Computed values

CaZrV<sub>2</sub>O<sub>8</sub> in I-4m2 / r²SCAN shifted to the HSE06 gap / refractive index at 589 nm (across c) 2.10 / refractive index at 589 nm (along c) 2.31
LiSrBi in Pnma / r²SCAN shifted to the HSE06 gap+SOC / refractive index at 589 nm (along a) 3.85 / refractive index at 589 nm (along b) 3.66 / refractive index at 589 nm (along c) 3.96
Cs<sub>4</sub>OF<sub>2</sub> in Pbam / r²SCAN+rVV10 shifted to the HSE06 gap / refractive index at 589 nm (along a) 1.76 / refractive index at 589 nm (along b) 1.78 / refractive index at 589 nm (along c) 1.78
Cs2ZrCl8 in C2/m / r²SCAN+rVV10 shifted to the HSE06 gap / refractive index at 589 nm (along c) 1.72 / refractive index at 589 nm (along b) 1.73 / refractive index at 589 nm (perpendicular to the bc plane) 1.94
PtSnO<sub>4</sub> in P2/m / r²SCAN shifted to the HSE06 gap / refractive index at 589 nm (at 36° from c) 2.28 / refractive index at 589 nm (at 36° from a) 2.37 / refractive index at 589 nm (along b) 2.59
tetragonal FeTlCs$_{2}$O$_{4}$ in I$\bar{4}$ / r²SCAN+U shifted to the HSE06 gap / refractive index at 589 nm (across c) 2.13 / refractive index at 589 nm (along c) 2.06
OsOBrCl in Imm2 / r²SCAN+rVV10 shifted to the HSE06 gap / refractive index at 589 nm (along a) 2.57 / refractive index at 589 nm (along b) 6.17 / refractive index at 589 nm (along c) 2.33
Au<sub>2</sub>Se<sub>3</sub> (gold(III) selenide) in C2/c / r²SCAN+rVV10 shifted to the HSE06 gap / refractive index at 589 nm (along b) 4.18 / refractive index at 589 nm (perpendicular to the ab plane) 3.22 / refractive index at 589 nm (along a) 4.35
C<sub>16</sub>H<sub>18</sub>Cu<sub>3</sub>N<sub>2</sub>O<sub>18</sub>P<sub>4</sub> in P-1 / r²SCAN+rVV10 shifted to the HSE06 gap / refractive index at 589 nm (at 32° from a) 1.56 / refractive index at 589 nm (at 44° from c) 1.75 / refractive index at 589 nm (at 49° from b) 1.84
Li<sub>2</sub>SnTeO<sub>6</sub> in Pnn2 / r²SCAN shifted to the HSE06 gap / refractive index at 589 nm (along a) 1.83 / refractive index at 589 nm (along b) 1.90 / refractive index at 589 nm (along c) 1.87
KBr2F in P4/mmm / r²SCAN+rVV10 shifted to the HSE06 gap / refractive index at 589 nm (across c) 1.57 / refractive index at 589 nm (along c) 2.55
Na<sub>2</sub>SrNpBr<sub>8</sub> in P2/m / r²SCAN+rVV10 shifted to the HSE06 gap / refractive index at 589 nm (at 12° from a) 1.89 / refractive index at 589 nm (along b) 1.89 / refractive index at 589 nm (at 14° from c) 1.90
C<sub>13</sub>H<sub>16</sub>AgBrN<sub>2</sub> in P-1 / r²SCAN+rVV10 shifted to the HSE06 gap / refractive index at 589 nm (at 22° from b) 1.69 / refractive index at 589 nm (at 45° from a) 1.82 / refractive index at 589 nm (at 40° from c) 1.87
TcSbO<sub>2</sub>F<sub>8</sub> in P2<sub>1</sub>/c / r²SCAN+rVV10 shifted to the HSE06 gap / refractive index at 589 nm (at 21° from c) 1.66 / refractive index at 589 nm (at 57° from a) 1.72 / refractive index at 589 nm (along b) 1.80
BaCa<sub>6</sub>V<sub>4</sub>O<sub>17</sub> in R-3m / r²SCAN shifted to the HSE06 gap / refractive index at 589 nm (across c) 2.00 / refractive index at 589 nm (along c) 1.94
SrAl2Te4 in I422 / r²SCAN+rVV10 shifted to the HSE06 gap / refractive index at 589 nm (across c) 2.73 / refractive index at 589 nm (along c) 2.99
BaMgGe in P6<sub>3</sub>/mmc / r²SCAN shifted to the HSE06 gap / refractive index at 589 nm (across c) 3.34 / refractive index at 589 nm (along c) 3.03
C24H20N2O6 in P-1 / r²SCAN+rVV10 shifted to the HSE06 gap / refractive index at 589 nm (at 48° from c) 1.51 / refractive index at 589 nm (at 35° from b) 1.99 / refractive index at 589 nm (at 33° from a) 2.11
AuPuBr6 in C2/m / r²SCAN+rVV10 shifted to the HSE06 gap / refractive index at 589 nm (at 30° from c) 2.41 / refractive index at 589 nm (along b) 2.61 / refractive index at 589 nm (at 56° from a) 2.73
Ca2GeO4 in Pnma / r²SCAN shifted to the HSE06 gap / refractive index at 589 nm (along a) 1.71 / refractive index at 589 nm (along b) 1.73 / refractive index at 589 nm (along c) 1.75
Ba<sub>2</sub>SrTeO<sub>6</sub> in C2/m / r²SCAN shifted to the HSE06 gap / refractive index at 589 nm (nearly perpendicular to the bc plane) 1.89 / refractive index at 589 nm (along b) 1.89 / refractive index at 589 nm (at 6° from c) 1.90
KBiSnS3 in P21/m / r²SCAN+rVV10 shifted to the HSE06 gap / refractive index at 589 nm (at 6° from a) 3.11 / refractive index at 589 nm (along b) 3.16 / refractive index at 589 nm (nearly perpendicular to the ab plane) 3.24
CsRbZnBr<sub>4</sub> in P2<sub>1</sub>/m / r²SCAN+rVV10 shifted to the HSE06 gap / refractive index at 589 nm (at 32° from a) 1.76 / refractive index at 589 nm (along b) 1.77 / refractive index at 589 nm (at 11° from c) 1.77
C<sub>12</sub>H<sub>12</sub>N<sub>4</sub>S<sub>2</sub> in P2<sub>1</sub>/c / r²SCAN+rVV10 shifted to the HSE06 gap / refractive index at 589 nm (nearly perpendicular to the bc plane) 1.62 / refractive index at 589 nm (along b) 1.95 / refractive index at 589 nm (at 9° from c) 2.07
monoclinic UHg$_{2}$Cs$_{2}$Te$_{4}$ in P2/m / r²SCAN+rVV10 shifted to the HSE06 gap / refractive index at 589 nm (nearly perpendicular to the bc plane) 2.73 / refractive index at 589 nm (along b) 3.40 / refractive index at 589 nm (at 4° from c) 4.13
CsLuP<sub>2</sub>S<sub>6</sub> in P-1 / r²SCAN+rVV10 shifted to the HSE06 gap / refractive index at 589 nm (at 21° from b) 2.17 / refractive index at 589 nm (at 21° from a) 2.22 / refractive index at 589 nm (at 28° from c) 2.40
Cu<sub>2</sub>CmO<sub>4</sub> in I4<sub>1</sub>/a / r²SCAN shifted to the HSE06 gap / refractive index at 589 nm (across c) 3.07 / refractive index at 589 nm (along c) 4.21
Lu(OH)2Br in Pnma / r²SCAN+rVV10 shifted to the HSE06 gap / refractive index at 589 nm (along a) 1.97 / refractive index at 589 nm (along b) 1.96 / refractive index at 589 nm (along c) 1.89
TlTiSbO<sub>4</sub> in P2<sub>1</sub>/m / r²SCAN+rVV10 shifted to the HSE06 gap / refractive index at 589 nm (nearly perpendicular to the bc plane) 2.19 / refractive index at 589 nm (along b) 2.24 / refractive index at 589 nm (at 7° from c) 2.25
C<sub>11</sub>H<sub>8</sub>Cl<sub>4</sub>N<sub>3</sub>ORe in P-1 / r²SCAN+rVV10 shifted to the HSE06 gap / refractive index at 589 nm (at 26° from a) 1.90 / refractive index at 589 nm (at 46° from c) 2.76 / refractive index at 589 nm (at 26° from b) 2.92
ordered Ba<sub>2</sub>FeW<sub>0.5</sub>Mo<sub>0.5</sub>O<sub>6</sub> in C2 / r²SCAN+U shifted to the HSE06 gap / refractive index at 589 nm (at 7° from c) 1.69 / refractive index at 589 nm (along b) 2.44 / refractive index at 589 nm (nearly perpendicular to the bc plane) 3.00
thorutite (thorium titanate) / r²SCAN shifted to the HSE06 gap / refractive index at 589 nm (at 11° from c) 2.18 / refractive index at 589 nm (along b) 2.20 / refractive index at 589 nm (at 40° from a) 2.22